At the N12 level, FeSn4 in P4/mcc, no. 124 (remark: without LO-TO splitting) shows a top optical phonon of 266 cm⁻¹.